DFT results

Crystal & Symmetry & Method & Remark & Result \\
\hline
LaOBr (001) deposited on Sr$_{4}$P$_{2}$O (001) & - & r2SCAN+rVV10 & - & work of interfacial separation 0.275 J/m²; shortest interatomic distance across the interface 3.28 Å; interface dipole 0.101 eV \\
LiZn (111) deposited on CdF$_{2}$ (111) & - & r2SCAN+rVV10 & this method failed a lab check: work of separation & work of interfacial separation 1.08 J/m² \\
Co$_{2}$MnGe (100)/BaZrO$_{3}$ (100) stack, lattice match 2 & - & r2SCAN+rVV10 with HSE06 band edges & this method failed a lab check: a barrier's change between two metals on one substrate & Φ$_{Bn}$ 1.37 eV; Φ$_{Bp}$ 3.31 eV \\
BeAl$_{2}$O$_{4}$ (010) deposited on BeO (11-20), lattice match 2 & - & r2SCAN+rVV10 & - & work of interfacial separation 1.42 J/m²; shortest interatomic distance across the interface 1.63 Å; interface dipole -0.357 eV \\
Ni$_{9}$Ge$_{2}$Si & P4/mmm & r2SCAN & the magnetic order is undecided & magnetic moment 0.0 μ_B/atom \\
Co$_{2}$FeAl (100)/BaSnO$_{3}$ (100) stack & - & r2SCAN+rVV10 with HSE06 band edges & this method failed a lab check: a barrier's change between two metals on one substrate & Φ$_{Bn}$ -0.296 eV; Φ$_{Bp}$ 2.88 eV \\
CaPtF$_{6}$ (01-12) deposited on MnPS$_{3}$ (001) & - & r2SCAN+rVV10 & - & work of interfacial separation 0.188 J/m²; shortest interatomic distance across the interface 2.82 Å; interface dipole 0.109 eV \\
TaSi$_{2}$ (10-10)/SnO$_{2}$ (100) stack & - & r2SCAN+rVV10 with HSE06 band edges & this method failed a lab check: a barrier's change between two metals on one substrate & Φ$_{Bn}$ 0.0260 eV; Φ$_{Bp}$ 2.83 eV \\
SnS$_{2}$/WSe$_{2}$ heterobilayer & - & HSE06 with r2SCAN's spin-orbit shift & - & calculated band gap of WSe$_{2}$ 1.72 eV; calculated band gap of SnS$_{2}$ 2.46 eV \\
ZrCo$_{2}$Si$_{2}$ & I4/mmm & r2SCAN & - & magnetic moment 0.0 μ_B/atom \\
Co$_{2}$MnSi (110) deposited on MgSe (100) & - & r2SCAN+rVV10 & - & shortest interatomic distance across the interface 2.62 Å; interface dipole 1.43 eV \\
Fm-3m NaF(100) on Pnnm CaBr2(110), fit 2 & - & r2SCAN+rVV10 with HSE06 band edges & - & valence-band edge of NaF above that of CaBr$_{2}$ -0.506 eV; conduction-band edge of NaF above that of CaBr$_{2}$ 2.44 eV \\